At the HISS level, orthorhombic NbRuMo₄ intermetallic (space group Cmmm) (remark: without LO-TO splitting) shows a top optical phonon of 279 cm-1.

According to r2SCAN, monoclinic Pb₂CN₂Cl₂ (space group C2/m) (remark: without LO-TO splitting) has a top optical phonon of 2007 cm-1.

At the PBEsol level, triclinic Sr₄PSbICl (space group P1) shows an energy of formation of -1.5 eV/atom.

According to r2SCAN, trigonal magnesium lead chloride (Mg₂PbCl₆) (space group P3̄1m) (+3% biaxial strain in the (0001) plane) (remark: doubtful) has a hole mass (harmonic mean over directions) of 1.090 m_e.

At the r2SCAN level, orthorhombic GaAl₃SbPAs₂ (space group Imm2) (Imm2 order with 100% unlike pairs) shows an energy of formation of -0.5 eV/atom.

At the HSE06 level, ferroelectric LiTaO3 (space group R3c) shows a calculated smallest direct gap of 5.333 eV. When it is measured, the smallest direct gap is 4.9 eV (298 K).

According to HSE06, L12 Pt₃Sn (space group Pm3̄m) (+3.6% shear strain between [110] and [001]) has a calculated band gap of 0.0 eV.

At the GFN1-xTB (tight binding) level, AlB3NP3 (space group Pm) shows a volume of 12 Å³/atom.

At the PET-MAD-S 1.6 (machine-learned potential) level, orthorhombic potassium sodium lithium arsenide (K₈NaLi₃As₄) (space group Imm2) shows a lowest optical phonon at the zone centre (negative if imaginary) of 53.27 cm⁻¹.

According to vdW-DF2, orthorhombic Ag₂SiSe₂S (space group Cmc2₁) has a volume of 26 Å³/atom.

At the HSE06 level, rhombohedral cesium rubidium tin oxide (CsRbSn₂O₃) (space group R3̄m) (+3.6% shear strain between [1-100] and [0001]) shows a mean distance to the nearest neighbour of 2.360 Å, a shortest distance from O to its first shell of neighbours of 2.047 Å and a longest distance from O to its first shell of neighbours of 2.056 Å.

At the r²SCANh level, tetragonal GeSe₂ (space group I4̄2d) (at 6 GPa) shows a calculated smallest direct gap of 2.299 eV. Experiment gives GeSe2 (P21/c) at ambient pressure a band gap of 2.5 eV (crystalline).